Calculated properties

β-Si3N4(0001) functionalized with NH2 at 6.0/nm² and NH at 6.0/nm², band of the rock of NH2 bonded to Si (the higher in wavenumber of 2 such; 3 modes per cell) at the reacting site after the step N-H* + HfI4 → N-HfI3* + HI, 1.5 nm² cell by DFT (PBEsol) (remark: not checked against measurements; the product may have lower forms; rough, from few k-points) → in-plane IR intensity per cell (x + y) 340 km/mol
otherwise H-terminated Si(110), band of the Si-H stretch of SiH bonded to three Si (the lower in wavenumber of 2 such; one mode per cell) at the reacting site after the step H2O(g) → OH* + H* (at two bonded surface atoms (bare Si and bare Si)), 1.3 nm² cell by r2SCAN+rVV10 (remark: not checked against measurements; the product may have lower forms) → absolute IR intensity A per cell (E-field perpendicular to the surface) 18 km/mol
Q³ α-cristobalite SiO2(101) surface (4.9 SiOH nm⁻²), band of the O-H stretch of weakly hydrogen-bonded OH bonded to Si (the higher in wavenumber of 2 such; 2 modes per cell) at the reacting site before the step O-H* + HfCp2Me2 → O-Hf(C5H5)2Me* + CH4, 1.6 nm² cell by DFT (PBEsol) (remark: not checked against measurements) → absolute IR intensity A per cell (E-field perpendicular to the surface) 2.9 km/mol
(0001)-oriented α-Al2O3 with a hydroxylated surface (15.3 bridging OH sites/nm²), band of the C-C stretch of CH bonded to two C and Ru (mixed with the bend of CH bonded to two C and Ru; the lower in wavenumber of 2 such; 2 modes per cell) at the reacting site after the step O-H* + Ru(EtCp)2 → O-Ru(EtCp)* + EtCpH, 1.4 nm² cell by DFT (PBEsol) (remark: not checked against measurements; the product may have lower forms; rough, from few k-points) → in-plane IR intensity per cell (x + y) 0.5 km/mol
hydroxylated m-HfO2(001) surface at a bridging OH coverage of 7.6 nm⁻², band of the O-H stretch of hydrogen-bonded OH bonded to two Hf (4 modes per cell), 1.1 nm² cell by rev-vdW-DF2 (remark: not checked against measurements) → absolute IR intensity A per cell (E-field perpendicular to the surface) 12 km/mol
clean Ru(0001), band of the antisymmetric Ru-O stretch of O bonded to C and three Ru (mixed with the skeletal bend at Ru bonded to O and 9 Ru; 2 modes per cell) at the reacting site before the step OMe* + H* → MeOH (earlier: MeOH dissociates at a bond to H), 1.0 nm² cell by r2SCAN+rVV10 (remark: not checked against measurements) → absolute IR intensity A per cell (E-field perpendicular to the surface) 0.1 km/mol
amorphous InGaZnO4 surface model (OH coverage = 6.9 nm⁻²), band of the scissor of SiH2 bonded to N and O (mixed with the C-C stretch of CH3 bonded to C; one mode per cell) at the reacting site before the step O-SiH2(NEt2)* + H2O → O-SiH2(OH)* + HNEt2 (earlier: SiH2(NEt2)2 binds at O-H and loses NEt2 as HNEt2), 1.2 nm² cell by rev-vdW-DF2 (remark: not checked against measurements; one small patch, and a learned potential made the glass) → absolute IR intensity A per cell (E-field perpendicular to the surface) 12 km/mol
clean Mo(110), band of the rock of CH3 bonded to C (the 2nd highest in wavenumber of 3 such; one mode per cell) at the reacting site after the step AlMe2(OiPr) → AlMe(OiPr)* + Me*, 1.1 nm² cell by r2SCAN+rVV10 (remark: not checked against measurements; the product may have lower forms) → absolute IR intensity A per cell (E-field perpendicular to the surface) 1.6 km/mol
clean Cu(111), band of the skeletal bend at CH bonded to two C (mixed with the bend of CH bonded to two C and Cu; C-C stretch of CH bonded to two C; the 2nd highest in wavenumber of 5 such; one mode per cell) at the reacting site after the step aniline → NHPh* + H* (aniline dissociates at a bond to H), 0.9 nm² cell by rev-vdW-DF2 (remark: not checked against measurements; the product may have lower forms) → absolute IR intensity A per cell (E-field perpendicular to the surface) 1.0 km/mol